## Co diffusion along the Σ13 (431)[-111] symmetric tilt grain boundary in fcc Cu
PBEsol results
remark: the same calculation in r2SCAN missed its lab check
segregation energy from the Cu lattice interior, most stable bulk site as reference (negative = stable segregation): 0.03 eV